With CCSD(T)//ωB97X-D3(BJ), we obtain for the gas-phase dissociative electron attachment e⁻ + SeHI → SeI + H⁻ (remark: not checked against measurements) a reaction threshold energy from thermochemistry at 0 K of 2.22 eV.
Calculations on the 10-cation-layer free-standing (112̄0) slab of hexagonal wurtzite ZnO (P63mc) (with 1 HF taken up on each face per 29 Å² cell) with r2SCAN+rVV10 (remark: not checked against measurements) yield an interlayer relaxation between cation layers 1 and 2 relative to the bulk (numbered from the surface, averaged over both faces) of -5.0 %, an interlayer relaxation between cation layers 2 and 3 relative to the bulk (numbered from the surface, averaged over both faces) of 1.9 %, an interlayer relaxation between cation layers 3 and 4 relative to the bulk (numbered from the surface, averaged over both faces) of -0.8 %, an interlayer relaxation between cation layers 4 and 5 relative to the bulk (numbered from the surface, averaged over both faces) of 0.5 % and an interlayer relaxation between cation layers 5 and 6 relative to the bulk (numbered from the surface, averaged over both faces) of -0.3 %.
With HSE06 hybrid DFT, we obtain for Cr on Hf's site in free-standing monolayer 1T-HfSe2 a favored charge state with the Fermi energy at the gap centre of -1 e, a largest stable q (signed) of 0.00 e and a minimum stable charge state of -1 e.
With rev-vdW-DF2, we obtain for 2-atom bismuth cluster on the (111) surface of silicon, each top Si atom capped by one H (lowest form found, unreacted with the surface) (remark: the same calculation in r2SCAN+rVV10 missed its lab check; rests on an intact structure that is metastable against reacting with the surface) an island binding energy per atom with respect to well-separated adatoms (> 0 if bound) of 1.40 eV and a detachment energy of one atom to an isolated adatom of 2.80 eV.